First-principles data

SnSi7C2Ge6 (space group Imm2, no. 44), neutral Si on the Ge site (site 1 of 3), 32-atom simulation cell
functional: r2SCAN
D(E) averaged from about 0.4 eV below to about 0.4 eV above EF: 0.158 states/eV per atom

TaCu2 (space group P6/mmm, no. 191), Nb substitutional on Ta, 1 of 12 replaced
functional: HSE06
D(E) averaged from about 0.4 eV below to about 0.4 eV above EF: 0.245 states/eV per atom

Zr3Zn3N (space group Fd-3m, no. 227), Ga substitutional on Zn (12-fold site), 1 of 12 replaced
functional: PBEsol
D(E) averaged from about 0.4 eV below to about 0.4 eV above EF: 0.639 states/eV per atom

PdNiAuIn2 (space group P3m1, no. 156), neutral Ni on the Pd site (next to 4 Au, 4 In and 3 Pd), 30-atom simulation cell
functional: r2SCAN
D(E) averaged from about 0.4 eV below to about 0.4 eV above EF: 0.459 states/eV per atom

ordered Zr0.5Ti1.5Ru (space group P4/mmm, no. 123)
functional: PBEsol
D(E) averaged from about 0.4 eV below to about 0.4 eV above EF: 0.733 states/eV per atom

W2RhAl5 (space group P4/mmm, no. 123), neutral vacant Al site (next to 6 Al, 2 Rh and 4 W), 32-atom simulation cell
functional: r2SCAN
D(E) averaged from about 0.4 eV below to about 0.4 eV above EF: 0.587 states/eV per atom

CaRh2Ge2 (space group I4/mmm, no. 139), neutral vacant Ge site, 25-atom simulation cell
functional: HISS
D(E) averaged from about 0.4 eV below to about 0.4 eV above EF: 0.310 states/eV per atom

RuIr3 (space group Pm-3m, no. 221), Fe substitutional on Ir, 1 of 24 replaced
functional: HSE06
D(E) averaged from about 0.4 eV below to about 0.4 eV above EF: 0.629 states/eV per atom
spin polarization P close to the Fermi level: -1.87 %
maximum local spin moment: 3.612 μ_B